First-principles data

Li2PbCdBr6 in R3
functional: r2SCAN shifted to the HSE06 gap + SOC
refractive index at long wavelengths: 2.06
electronic permittivity: 4.26
refractive index at 589 nm: 2.16
birefringence at long wavelengths: 0.035
birefringence at 589 nm: 0.041
Abbe number: 15

orthorhombic Mg1 O4 Te1 in Pbcn
functional: r2SCAN shifted to the HSE06 gap
refractive index at long wavelengths: 1.86
electronic permittivity: 3.45
refractive index at 589 nm: 1.89
birefringence at long wavelengths: 0.082
birefringence at 589 nm: 0.085
Abbe number: 37

triclinic C10H8N2O4S in P-1
functional: r2SCAN+rVV10 shifted to the HSE06 gap
refractive index at long wavelengths: 1.86
electronic permittivity: 3.46
refractive index at 589 nm: 1.95
birefringence at long wavelengths: 0.547
birefringence at 589 nm: 0.678
Abbe number: 11

triclinic Br8 Fe7 O18 Sb10 in P-1
functional: r2SCAN+U+rVV10 shifted to the HSE06 gap
refractive index at long wavelengths: 2.14
electronic permittivity: 4.58
refractive index at 589 nm: 2.23
birefringence at long wavelengths: 0.108
birefringence at 589 nm: 0.137
onset of direct absorption at 1 per μm: 3.37 eV